Simulation summary

Calculations on the (110) surface of CuP2 (P21/c) (7.1 Å film) with PET-OMAD-S+D3(BJ) (machine-learned potential) yield an E_surf of 1.21 J/m2. With PW91, we obtain for a (11-20)-oriented surface of cadmium indium aluminum oxide CdInAlO4 (R3m, rhombohedral) (5.0 Å film) an ionisation energy of 5.57 eV.